In₂Ga₂As₃Sb in P3m1, no. 156, +1% biaxial strain in the (0001) plane by r2SCAN → E(ε) − E(0) 2.049 meV atom⁻¹, direction-averaged in-plane stress σ_ip (positive for tension) 1.187 GPa
Cd3ZnSeTe3 in R3m, -2.25% biaxial strain in the (10-10) plane, other dimensions held by PBEsol → E(ε) − E(0) 10.79 meV atom⁻¹, direction-averaged in-plane stress σ_ip (positive for tension) -2.597 GPa
pyrite-type tin(IV) oxide in Pa3̄, no. 205, +1% uniaxial strain along [111] by PBEsol → E(ε) − E(0) 0.971 meV atom⁻¹, σ (uniaxial, tension positive) 2.795 GPa
Zn₆SeSTe₄ in I222, no. 23, -0.8% biaxial strain in the (010) plane by r2SCAN+rVV10 → E(ε) − E(0) 1.100 meV atom⁻¹, direction-averaged in-plane stress σ_ip (positive for tension) -0.961 GPa
YRu₂GeSi in I4mm, no. 107, +2% biaxial strain in the (001) plane by PET-OMat-S (machine-learned potential) → E(ε) − E(0) 10.22 meV atom⁻¹, direction-averaged in-plane stress σ_ip (positive for tension) 4.741 GPa
α′-Ag₃In in Pm3̄m, no. 221, +2.25% shear strain between [001] and [110] by HISS (remark: doubtful) → E(ε) − E(0) 1.616 meV atom⁻¹
AgInTe₂O₈ in C2/m, no. 12, +3% biaxial strain in the (001) plane by r2SCAN (remark: doubtful: it relaxed to a cell whose proportions differ from the given one's by over 8%) → E(ε) − E(0) 6.179 meV atom⁻¹, direction-averaged in-plane stress σ_ip (positive for tension) 2.104 GPa
indium orthovanadate in Cmcm, no. 63, +1.6% uniaxial strain along [100], other dimensions held by r2SCAN → E(ε) − E(0) 2.302 meV atom⁻¹, σ (uniaxial, tension positive) 3.378 GPa